Computed values

HfSi3C2Ge2 (space group Amm2, No. 38) was studied in PET-OMat-S (machine-learned potential), where its lowest optical phonon at the zone centre (negative if imaginary) equals -89.91 cm⁻¹.
Within SevenNet-l3i5 (machine-learned potential), Sc2GeSiO7 (space group Cm, No. 8) is found to have a lowest optical phonon at the zone centre (negative if imaginary) of 89.38 cm⁻¹.
Within MACE-MPA-0 (machine-learned potential), a 2D slab of WSe2 is found to have a lowest optical phonon at the zone centre (negative if imaginary) of 155.1 cm⁻¹.
Within MACE-MPA-0 (machine-learned potential), LiHZnP2O7 (space group P-1, No. 2) is found to have a lowest optical phonon at the zone centre (negative if imaginary) of 87.65 cm⁻¹.
half-Heusler HfCoBi (space group F-43m) was studied in DFT-PBEsol, where its lowest optical phonon at the zone centre (negative if imaginary) equals 151.8 cm⁻¹.
CsRbSnF6 (space group P3m1, No. 156) was studied in PET-MAD-S 1.6 (machine-learned potential), where its lowest optical phonon at the zone centre (negative if imaginary) equals 55.27 cm⁻¹.
Within DFT-PBEsol, AgYS2 (space group R-3m, No. 166) (on the lattice of NaYS2) is found to have a lowest optical phonon at the zone centre (negative if imaginary) of -44.61 cm⁻¹, a mean electronic relative permittivity of 7.652, a long-wavelength refractive index (mean over directions) of 2.766 and a birefringence (extraordinary less ordinary index) of -0.044.
Within DFT-PBE, Cs3La3Si2Cl4 (space group Cc, No. 9) is found to have a lowest optical phonon at the zone centre (negative if imaginary) of 23.41 cm⁻¹.